quartz (SiO$_{2}$) in P3$_{2}$21, #154, Y$_{\mathrm{Si}}$, charge +1, spin 1, about C1 symmetry, nucleus: O with 2 Si at 1.61 Å, 5.17 Å from the atom with the most spin
functional: DD-PBE0 on HSE06 geometries
remark: a lower, rearranged state exists
¹⁷O isotropic hyperfine coupling constant: -3.18 MHz
oxygen-17 anisotropic hyperfine constant b, defined by A∥ = a + 2b: -6.50 MHz
eQV_zz/h at the ¹⁷O nucleus: -5.15 MHz
∫(ρ↑ − ρ↓) dV over the atom's Voronoi cell: 0.065 electrons

monoclinic HfO2 in P21/c, Ru on Hf's site, charge -1, spin 1/2, about C1 symmetry, nucleus: O with 1 Ru at 1.99 Å and 2 Hf at 2.01 to 2.11 Å, 1.99 Å from the atom with the most spin
functional: PBEsol on HSE06 geometries
¹⁷O isotropic hyperfine coupling constant: -0.54 MHz
oxygen-17 anisotropic hyperfine constant b, defined by A∥ = a + 2b: -6.73 MHz
eQV_zz/h at the ¹⁷O nucleus: -3.42 MHz
∫(ρ↑ − ρ↓) dV over the atom's Voronoi cell: 0.043 electrons

anatase TiO2 in I41/amd, N on O's site, charge 0, spin 1/2, about C2v symmetry, nucleus: O with 3 Ti at 1.91 to 1.97 Å, 3.83 Å from the atom with the most spin, mean of 2 alike
functional: DD-PBE0 on HSE06 geometries
remark: this charge is never the stable one
¹⁷O isotropic hyperfine coupling constant: 1.74 MHz
oxygen-17 anisotropic hyperfine constant b, defined by A∥ = a + 2b: 0.27 MHz
eQV_zz/h at the ¹⁷O nucleus: -0.92 MHz
∫(ρ↑ − ρ↓) dV over the atom's Voronoi cell: 0.000 electrons

beta-Ga$_{2}$O$_{3}$ in C2/m, #12, As$_{\mathrm{O}}$, charge +2, spin 1/2, on the O site with 3 Ga at a mean 1.91 Å, about C1 symmetry, nucleus: O with 1 As at 1.83 Å and 2 Ga at 1.93 to 2.13 Å, 1.83 Å from the atom with the most spin
functional: PBEsol on HSE06 geometries
remark: this charge is never the stable one
¹⁷O isotropic hyperfine coupling constant: -3.52 MHz
oxygen-17 anisotropic hyperfine constant b, defined by A∥ = a + 2b: -10.2 MHz
eQV_zz/h at the ¹⁷O nucleus: -5.84 MHz
∫(ρ↑ − ρ↓) dV over the atom's Voronoi cell: 0.057 electrons